ωB97M-V/SMD//B3LYP-D4 run on second intermediate in the aqueous cleavage of the Sn-O bond of SnF3-OSi(OH)3 (a cluster model of a silicate of Sn) by F⁻, 3 further explicit waters, etchant at 1 mol/L, a path on which the metal first binds the new group; at this point: with the bond whole and a new group other than water on the metal finished: Wiberg bond order (WBO) of the tin–oxygen bond to the leaving group = 0.32, IAO net charge q(Sn) of the central atom = 2.10 e, leaving-oxygen IAO charge = -0.88 e
ωB97M-V/SMD//B3LYP-D4 run on second TS of F⁻-induced Sn–O bond scission in aqueous Sn(OH)F2-OSn(OH)3 (a molecular model of SnO2), 3 further explicit waters, etchant at 1 mol/L, a path on which the metal first binds the new group; at this point: Sn-O breaks finished: Wiberg bond order (WBO) of the tin–oxygen bond to the leaving group = 0.03, IAO net charge q(Sn) of the central atom = 2.09 e, leaving-oxygen IAO charge = -0.90 e
ωB97M-V/SMD//B3LYP-D4 run on first transition state in the aqueous cleavage of the Sn-O bond of Sn(CH3)(OH)2-OSn(OH)2CH3 (a cluster model of a tin-oxo resist) by H3PO4, 3 further explicit waters, etchant at 1 mol/L, a path on which the metal first binds the new group; at this point: Sn-O forms finished: Wiberg bond order (WBO) of the tin–oxygen bond to the leaving group = 0.42, IAO net charge q(Sn) of the central atom = 1.84 e, leaving-oxygen IAO charge = -0.85 e, WBI of the forming Sn–O bond = 0.06
ωB97M-V/SMD//B3LYP-D4 run on the transition state in the aqueous cleavage of the Sn-O bond of Sn(OH)F2-OSn(OH)3 (a cluster model of SnO2) by OH⁻, 3 further explicit waters, etchant at 1 mol/L, hydrolysis; at this point: Sn-O breaks finished: Wiberg bond order (WBO) of the tin–oxygen bond to the leaving group = 0.05, IAO net charge q(Sn) of the central atom = 2.03 e, leaving-oxygen IAO charge = -0.91 e